Calculated properties

Crystal & Case & Method & Remark & Result \\
\hline
(101)-oriented alpha-cristobalite SiO$_{2}$ with 4.9 Q3 Si-OH surface sites per nm² & band of the bend of OH bonded to Si (mixed with the motion of the slab's own bonds; Si-O stretch of OH bonded to Si; the higher in wavenumber of 2 such; 3 modes per cell) at the reacting site before the step O-H* + HfBr4 → O-HfBr3* + HBr, cell covering 1.6 square nanometres & r2SCAN+rVV10 & such values missed their lab check in r2SCAN+rVV10 & intensity-weighted centroid of the harmonic frequencies 981 1/cm; harmonic vibrational frequency upon H-to-D isotopic substitution 770 1/cm \\
Si(110) slab with H atoms on the remaining surface sites & band of the antisymmetric stretch of H bonded to two Si (one mode per cell) at the reacting site after the step SiH2CH3* → SiH* + CH4(g) (at two bonded surface atoms (Si-SiH2CH3 and Si-H)), cell covering 1.3 square nanometres & rev-vdW-DF2 & the product may have lower forms & harmonic frequency ω 1525 1/cm \\
baddeleyite-type hafnia & H$_{i}$-N$_{i}$ complex, charge 0, C1 symmetry, local vibrational mode: the 2nd highest of 4, a bend or wag of H across its bond to N & RPBE at r2SCAN's lattice & - & harmonic frequency ω 1404 1/cm \\
β-Si$_{3}$N$_{4}$(0001) functionalized with NH$_{2}$ at 6.0/nm² and NH at 6.0/nm² & band of the bend of NH bonded to two Si (the higher in wavenumber of 2 such; 2 modes per cell) at the reacting site before the step N-H* + MoCl5 → N-MoCl4* + HCl, cell covering 1.5 square nanometres & r2SCAN+rVV10 & such values missed their lab check in r2SCAN+rVV10 & intensity-weighted centroid of the harmonic frequencies 1216 1/cm; harmonic vibrational frequency upon H-to-D isotopic substitution 1031 1/cm \\